Within r2SCAN+rVV10, a C atom (in C10H9Co2O4; bonded to 2 C and 2 Co) of reacted dicobalt hexacarbonyl tert-butylacetylene (split into C10H9Co2O4 (on Ir), 2 × CO (on Ir) and H (on Ir)) on bare Ir(111) (coverage 0.63 per nm²) (remark: other products may be lower) is found to have a d_min(C–C) of 1.41 angstrom, a d_max(C–C) of 1.53 angstrom, a d(C–Co) of 1.98 angstrom and a height relative to the topmost heavy atom of the surface before adsorption of 2.7 angstrom.